First-principles data

r²SCAN+rVV10 gives NaLi2BiCl6 (R-3) a density of 3.18 g/cm^3, a decomposition energy (negative if stable) of 29 meV atom⁻¹ and an E$_{coh}$ of 3.22 eV atom⁻¹.
DFT-HSE06 gives RbGaH$_2$ (rubidium gallium hydride) (No. 63) a computed E$_g$^dir of 1.65 eV.
HSE (33% exact exchange) defect energies in mass action gives GaSb with Zn impurities at 10^19 cm⁻³, grown at 700 °C under conditions corresponding to 1 on a scale from anion-poor (0) to anion-rich (1) a log10 p (cm^-3) of 19.00 and a supersaturation (μ − μ$_{sat}$) of -0.783 eV.
DFT-r2SCAN gives Tl$_2$Sr$_3$Pb$_2$F$_{12}$ (thallium strontium lead fluoride) (No. 8) a density of 6.21 g/cm^3 and an E$_{coh}$ of 4.53 eV atom⁻¹.
DFT-PBE predicts that intermetallic Cs$_3$Ba$_5$Au$_{10}$Sn$_2$ (No. 166) has a formation energy per atom of -0.61 eV atom⁻¹.
DFT-r2SCAN predicts that Nd$_2$Ti$_2$O$_7$ pyrochlore has an incompressibility of 198 GPa.
r²SCAN+rVV10 gives antiperovskite Sc3InN (Pm-3m) a computed band-gap energy of 0.00 eV.
DFT-r2SCAN gives Rh$_2$RuTeS (No. 99) a formation energy per atom of -0.22 eV atom⁻¹.